Calculated properties

Task: estimate the PBEsol on HSE06 geometries result for copper at the silicon position in β-SiC (3C polytype, charge 0, spin 3/2, about Td symmetry, nucleus: Si with 4 C at 1.89 Å, 5.34 Å from the atom with the most spin, mean of 12 alike) (remark: the isotropic part lacks core polarization).
Answer: Si-29 contact hyperfine constant 0.88 MHz and ²⁹Si dipolar hyperfine coupling T (A∥ = a_iso + 2T) -0.10 MHz